DFT results

compound	case	functional	remark	result
(0001) surface of ruthenium carrying 4.0 Cl per nm² on the terrace	etch step *RuCl + *Cl → RuCl2(g) (the Ru is an adatom, and takes Cl from the terrace), 1.01 nm² supercell	RPBE//r2SCAN+rVV10	not checked against measurements; the open-shell product is less sure; the product is barely a minimum	product desorption energy 2.98 eV
β-Si3N4(0001) terminated with 6.0 NH2 and 6.0 NH groups per nm²	reaction N-H* + Hf(NEtMe)4 → N-Hf(NEtMe)3* + HNEtMe (first ligand exchange), 1.50 nm² supercell	HSE06-D3(BJ)//r2SCAN+rVV10	not checked against measurements; includes a rearrangement after desorption	desorption energy of the gaseous product -0.22 eV